Within PBEsol, monoclinic cesium uranyl chloride (space group C2/m) ((010) biaxial strain, ε∥ = +4.5%, ε⊥ = 0) is found to have a strain energy of 9.794 meV/atom and an average of the two in-plane principal stresses (tension taken as positive) of 1.019 GPa.

Within PET-OMAD-S (machine-learned potential), TaGe2 (space group Pnma) (+1.5% uniaxial strain along [100], other dimensions held) is found to have a strain energy of 2.899 meV/atom and a uniaxial tensile stress (negative in compression) of 3.679 GPa.